Computed values

ZrN [Fm-3m], in shear on (111) along [-1-12], other stresses relaxed by RPBE -> true shear stress τ at γ = 1.4% 2.15 GPa, true shear stress τ at γ = 3.5% 5.31 GPa, true shear stress τ at γ = 7% 10.6 GPa, true shear stress τ at γ = 10.5% 15.4 GPa, true shear stress τ at γ = 14% 19.2 GPa, true shear stress τ at γ = 17.5% 21.8 GPa